First-principles data

β-trisilicon tetranitride, Ir at the Si position, spin magnetic moments of 0 and 1 μB in charge states -3 and -4, respectively by DD-r²SCAN (remark: an unsure charge correction) -> generalised configuration coordinate offset ΔQ between the -3 and -4 charge states 4.35 amu^½ Å, largest single-atom relaxation between charge states -3 and -4 0.26 Å